DFT results

With DFT-r2SCAN, we obtain for Y3Ru3Zn8 in C2/m an a-axis lattice constant of 13.26 Å, a cell parameter along the b axis of 8.994 Å and a c lattice constant of 4.256 Å.
Calculations on Si substituting for Ge in ZnAl2GeN4 in I-42m (1 in 5) with DFT-r2SCAN yield an a-axis lattice constant of 4.451 Å, a c lattice constant of 8.680 Å, a mean dopant-site bond length (CN = 4) of 1.761 Å and a per-atom volume change ΔV/V_0 of -1.003 %.
Calculations on PbHgZn2Te4 in Pmm2 with DFT-HSE06 yield an a-axis lattice constant of 4.517 Å, a cell parameter along the b axis of 9.202 Å and a c lattice constant of 6.691 Å.
With DFT-r2SCAN, we obtain for In-site Cd (CdIn) in Hf3InN2 in P63/mmc (1 out of 6) an a-axis lattice constant of 3.203 Å, a c lattice constant of 20.24 Å, a mean dopant-site bond length (CN = 12) of 3.141 Å and a per-atom volume change ΔV/V_0 of 0.044 %.
With DFT-r2SCAN, we obtain for MgTiZn2 in P4/mmm an a-axis lattice constant of 4.366 Å and a c lattice constant of 3.344 Å.
Calculations on CdCN2 in C2/m with DFT-HSE06 yield an a-axis lattice constant of 6.196 Å, a cell parameter along the b axis of 3.578 Å, a c lattice constant of 5.266 Å, a crystallographic density D_x of 4.715 g/cc, an average nearest-neighbor distance of 1.516 Å and a mean nearest-neighbour (NN) distance of cadmium for a coordination number of 6 of 2.387 Å.
With DFT-r2SCAN, we obtain for Al-site Tl (TlAl) (12-fold site) in ε-Fe5Al8 (1 out of 16) an a-axis lattice constant of 8.863 Å, a mean dopant-site bond length (CN = 12) of 2.744 Å and a per-atom volume change ΔV/V_0 of 2.985 %.
With DFT-PBEsol, we obtain for Fe2Al in P-3m1 an a-axis lattice constant of 4.005 Å, a c lattice constant of 2.545 Å, a crystallographic density D_x of 6.514 g/cc, an average nearest-neighbor distance of 2.431 Å and a separation of the closest pair of atoms of 2.393 Å.